formula & case & theory & remark & pre-reaction adsorption energy, negative when bound [eV] & reaction energy from separated reactants to separated products [eV] & overall reaction energy at the best site found, separated reactants to separated products [eV] & reaction energy to the adsorbed product state, referenced to the separated reactants, before desorption [eV] & energy required to desorb the gaseous product [eV] \\
\hline
α-cristobalite SiO2(101) with 4.9 single silanols per nm² & reaction O-AlMe(OiPr)* + NH3 → O-Al(NH2)(OiPr)* + CH4 (co-reactant's ligand exchange; following O-H* + AlMe2(OiPr) → O-AlMe(OiPr)* + CH4; the grafted Al is bonded to one O and one OH of the surface), 1.63 nm² cell & RPBE//r2SCAN+rVV10 & not checked against measurements & -0.68 & -0.67 & -0.73 & -0.56 & -0.11 \\